First-principles data

formula & space group & case & method & remark & result \\
\hline
Cr$_{3}$Mo$_{3}$Si$_{2}$ & #148 & under 2.5 GPa pressure & r2SCAN & - & DOS near E$_{F}$ (about ±0.4 eV) 0.584 states/eV per atom \\
Cd$_{3}$Y$_{4}$Fe$_{2}$ & #10 & - & r2SCAN & - & calculated bandgap energy 0.00 eV \\
YAuOS & #67 & (001)-plane biaxial strain: +2% & evGW@r2SCAN & - & calculated bandgap energy 1.12 eV \\
Fe$_{2}$Ir$_{4}$Ni$_{3}$ & #12 & - & PET-OMat-S (machine-learned potential) & not the ground state & Voigt–Reuss–Hill shear modulus 116.8 GPa; aggregate Young's modulus Y (VRH) 290.2 GPa; Hill-averaged Poisson ratio 0.242; aggregate compressional wave velocity V$_{P}$ 4.729 km/s; isotropic aggregate V$_{S}$ 2.759 km/s; Debye temperature from elastic constants 390.5 K \\